With DFT-PBEsol, we obtain for Zn4TeSe2S (P-42m) a bulk modulus K of 64 GPa.